Simulation summary

CdGa2SiO6 (P-6m2) by RPBE => computed energy band gap 0.00 eV
W3N8 (Cmmm), (100)-plane biaxial strain: +1% by DFT (PBE) => computed energy band gap 0.00 eV
SnBiInTe4, isolated sheet by HSE06@PBE => computed energy band gap 0.60 eV
Pb3WS6 (Fm-3m), on the lattice of Ba3WS6 by DFT (PBEsol) => computed energy band gap 0.00 eV
bismoclite (BiOCl) by GW (G0W0 from PBE) => computed energy band gap 3.60 eV; vs experiment: band gap = 3.21 eV (undoped)
AgIn2Sn2 (I4/mmm) by r2SCAN+rVV10 => computed energy band gap 0.00 eV
Ba2FeVO6 (Pmm2), -0.8% uniaxial deformation along [100] by DFT-LDA => computed energy band gap 0.00 eV
ordered Cd0.75Hg0.25Te (Cm) by HSE06@PBE => computed energy band gap 1.02 eV; vs experiment: Cd0.75Hg0.25Te (alloy, F-43m): optical gap = 1.15 eV (film, electrodeposited as x = 0.72, annealed at 300 C with Hg loss, optical absorption)